Simulation summary

formula & space group & case & functional & result \\
\hline
HfYB4 & P6/mmm & 2 + 2 superlattice & r2SCAN & density of states within about 0.4 eV of the Fermi level 0.208 states/eV per atom \\
Lu2Ba3O7 & I4/mmm & +2% biaxial strain in the (110) plane, other dimensions held & PBEsol & density of states within about 0.4 eV of the Fermi level 0.964 states/eV per atom; energy relative to the unstrained cell 9.620 meV/atom; mean in-plane stress, positive in tension 4.282 GPa \\
VNi2Si3 & P-4m2 & - & r2SCAN & density of states within about 0.4 eV of the Fermi level 0.592 states/eV per atom; highest zone-centre vibration of the computed cell 389.9 cm⁻¹ \\
AgCuTi4Zr2N2 & I4/mmm & - & rev-vdW-DF2 & density of states within about 0.4 eV of the Fermi level 0.808 states/eV per atom \\
MnTi7Ge4 & C2/m & -0.8% biaxial strain in the (001) plane & PBEsol & density of states within about 0.4 eV of the Fermi level 0.714 states/eV per atom; energy relative to the unstrained cell 2.137 meV/atom; mean in-plane stress, positive in tension -2.969 GPa \\
Ta2TiC2 & Immm & - & HSE12s & density of states within about 0.4 eV of the Fermi level 0.345 states/eV per atom \\
Ir2CoScB2 & Cccm & - & BLYP & density of states within about 0.4 eV of the Fermi level 0.469 states/eV per atom \\
PbP & C2/m & - & r2SCAN+rVV10 & density of states within about 0.4 eV of the Fermi level 0.392 states/eV per atom \\
Y3GeC & Pm-3m & - & r2SCAN & density of states within about 0.4 eV of the Fermi level 0.408 states/eV per atom; highest zone-centre vibration of the computed cell 518.5 cm⁻¹ \\
Cr2Mo6ZrHf3 & R3m & - & LDA & density of states within about 0.4 eV of the Fermi level 0.681 states/eV per atom \\
ZnHf5 & P4/mmm & - & r2SCAN+SOC & density of states within about 0.4 eV of the Fermi level 1.004 states/eV per atom \\
Hf3ZrSb2 & C2/m & - & optPBE-vdW & density of states within about 0.4 eV of the Fermi level 0.680 states/eV per atom; energy of mixing from Zr2Sb and Hf2Sb in the I4/mmm structure 12.38 meV/atom \\
GaCa3O & Pm-3m & - & SOGGA11 & density of states within about 0.4 eV of the Fermi level 0.570 states/eV per atom; highest zone-centre vibration of the computed cell 314.4 cm⁻¹ \\
VCu2TeS3 & Cm & - & rVV10 & density of states within about 0.4 eV of the Fermi level 0.496 states/eV per atom; highest zone-centre vibration of the computed cell 445.8 cm⁻¹; energy of mixing from Cu2VS4 and Cu2VTe4 in the P-42m structure -17.02 meV/atom \\
PdTeSe & P21/c & +1.6% uniaxial strain along [010], other dimensions held & r2SCAN+rVV10 & density of states within about 0.4 eV of the Fermi level 0.511 states/eV per atom; energy relative to the unstrained cell 2.292 meV/atom; uniaxial stress, positive in tension 1.983 GPa \\
ScZrSb & P4/nmm & - & r2SCAN & density of states within about 0.4 eV of the Fermi level 0.856 states/eV per atom; highest zone-centre vibration of the computed cell 276.5 cm⁻¹; energy of mixing from Sc2Sb and Zr2Sb in the P4/nmm structure 65.50 meV/atom \\
RuMn & P4/mmm & - & PBEsol+SOC & density of states within about 0.4 eV of the Fermi level 1.153 states/eV per atom; largest spin moment on one atom 1.630 μB; largest orbital moment on one atom, in size 0.012 μB \\
Mo3As2P & P-62c & - & r2SCAN+rVV10 & density of states within about 0.4 eV of the Fermi level 0.418 states/eV per atom; energy of mixing from MoP and MoAs in the P-6m2 structure 20.20 meV/atom \\
AlLa3O & Pm-3m & - & AM05 & density of states within about 0.4 eV of the Fermi level 0.682 states/eV per atom \\
Ni4Cr & I4/m & - & PBEsol & density of states within about 0.4 eV of the Fermi level 1.346 states/eV per atom; shear modulus (Hill average) 118.0 GPa; Young's modulus (Hill average) 306.2 GPa; elastic constant C11 380.6 GPa; elastic constant C12 166.8 GPa; elastic constant C13 205.9 GPa \\
ZrSe & Cmcm & - & HSE06 & density of states within about 0.4 eV of the Fermi level 0.271 states/eV per atom \\
PdZr2Si2 & C2/m & - & r2SCAN & density of states within about 0.4 eV of the Fermi level 0.563 states/eV per atom; highest zone-centre vibration of the computed cell 434.0 cm⁻¹ \\
Y3Ag & P4/mmm & - & HSE06 & density of states within about 0.4 eV of the Fermi level 1.159 states/eV per atom; highest zone-centre vibration of the computed cell 151.3 cm⁻¹ \\
Cu2BaO3 & Cmmm & - & vdW-DF3-opt2 & density of states within about 0.4 eV of the Fermi level 0.303 states/eV per atom \\